[r²SCAN] orthorhombic Pd₅TlSb₃ in Cmcm, no. 63, (011) face (remark: perhaps lowered by a distortion): surface energy = 0.69 J/m2
[r2SCAN+rVV10] HgCd2S3 in Cc, (010) surface: surface energy = 0.47 J/m2
[r²SCAN] tetragonal ZnZrN₂ in I4₁/amd, no. 141, (101) face: surface energy = 1.18 J/m2
[r²SCAN] HgO in I4/mmm, (213) surface (remark: perhaps lowered by a distortion): surface energy = 0.41 J/m2